Calculated properties

With PET-MAD-S 1.6 (machine-learned potential), we obtain for trigonal Cd2SiGeN4 in P3m1 (1:1 superlattice) an elastic constant C44 of 45.59 GPa.
Calculations on trigonal Ga2NP in P3m1 with PBE+SOC yield a computed band gap of 0.0 eV.
With LDA, we obtain for a sheet of WS2 an electron affinity of 3.9 eV.
Calculations on a sheet of SbBiSeTe2 with PBE+D3 yield an electron affinity of 4.5 eV.
Calculations on LaThZn4 in Pmmm (1 + 1 superlattice) with GGA-PBEsol yield an energy of formation of -0.3 eV/atom.
With r²SCAN, we obtain for rhombohedral LaAgO2 in R-3m (remark: doubtful) a hole mass (harmonic mean over directions) of 2.636 m_e.
With GGA-PBE, we obtain for orthorhombic HfZrTi2Ge4 in Pmm2 (2:2 superlattice) a mean distance from Zr to its 12 nearest neighbours of 3.010 Å.
Calculations on a sheet of MnBi2Te4 with HSE03 yield a largest spin moment on one atom of 4.427 μB.